Crystal	Case	Functional	Remark	Shortest interfacial Cl-Zn bond, adsorbate Cl to substrate Zn [Å]	Largest change in d(Si–Cl) from the free to the adsorbed molecule [Å]	Largest change in d(Si–C) from the free to the adsorbed molecule [Å]
SiMe3Cl adsorbed on fluorinated wurtzite ZnO(0001), with 5.6 bridging F per nm²	intact molecule, surface coverage 0.92 nm^-2	r²SCAN+rVV10	the slab has an unscreened polarization field; at best metastable, as a reacted form is lower in r2SCAN+rVV10; a bond of the surface opens	2.49	0.077	-0.013